Computed values

Crystal  Space group  Functional  Atomic volume [A^3/atom]
O₅RbSbSi  No. 71  r²SCAN  15.0